DFT results

At the r2SCAN-L level, Cd on the Al site in MgCu2-type LaAl$_{2}$ (substitution level 1/32) shows a DOS within ~0.4 eV of E$_{F}$ of 0.552 states/eV per atom.

According to BEEF-vdW, Na substituting for Ca in CaMnF6 [Fm-3m] (1 in 4) has a total magnetization of the cell of 11 μB and a largest local magnetic moment (spin contribution) of 2.720 μB.

At the MS-PBEl level, W substituting for Ti in Heusler TiCo2Al [Fm-3m] (25% W) shows a DOS within ~0.4 eV of E$_{F}$ of 0.318 states/eV per atom, an electron spin polarization in an energy window around E$_{F}$ of 95.13 %, a total magnetization of the cell of 6 μB and a largest local magnetic moment (spin contribution) of 0.970 μB.

According to GGA-PBEsol, As on the In site in phi-AgIn$_{2}$ [I4/mcm] (substitution level 1/16) has a DOS within ~0.4 eV of E$_{F}$ of 0.361 states/eV per atom.

According to HSE, the WPt$_{2}$Ni (100) surface [I4/mmm] (film thickness 9.5 Å) has a calculated band gap of 0.00 eV.

At the r²SCAN level, Ag substituting for Ge in Ge2N2O [Cm] (1 in 12) shows a substitutional energy of 7.43 eV.

At the HISS level, a sheet of SiSe [Cmc21] (3 layers) shows an electron effective mass m* of 0.27 m₀.

At the HISS level, a slab cut parallel to the (100) plane of TaGa$_{2}$Al (~11 Å slab cut parallel to {110} of the tetragonal parent structure, with Sn occupying the outermost Al sites) shows a DOS within ~0.2 eV of E$_{F}$ of 0.289 states/eV per atom.

At the r²SCAN level, the Zn$_{4}$Al$_{3}$ (0001) surface [P6$_{3}$/m] (film thickness 4.6 Å) (remark: doubtful) shows a DOS within ~0.2 eV of E$_{F}$ of 0.418 states/eV per atom.

At the HSE level, CrF5 [Pbcm] (remark: doubtful) shows a calculated largest energy gap near the Fermi level of 2.948 eV.

According to HSE, Pd on the Ni site in Ni$_{2}$VPO$_{7}$ [Cm] (substitution level 1/6) (remark: doubtful: a missing or small moment may come from starting with too little spin, or none) has a calculated largest energy gap near the Fermi level of 2.590 eV, a calculated electronic gap between occupied and empty levels of 2.590 eV and a total magnetization of the cell of 10 μB.

According to GFN1-xTB (tight binding), 3R-WSe$_{2}$ (remark: doubtful: it relaxed to a cell whose proportions differ from the given one's by over 8%) has a G$_{Hill}$ of 39.67 GPa, a Hill Young's modulus E$_{H}$ of 95.66 GPa, an elastic modulus C$_{11}$ of 183.2 GPa, an elastic modulus C$_{12}$ of 25.23 GPa, an elastic modulus C$_{13}$ of 13.93 GPa and an elastic modulus C$_{33}$ of 68.46 GPa. As measured, WSe2 (P63/mmc) has a Young's modulus of 258.6 GPa (monolayer).